crystal; space group; method; ⟨ε2^inter⟩ (800–2500 nm)
Yb2BaSb2; P-3m1; r2SCAN+rVV10; 3.9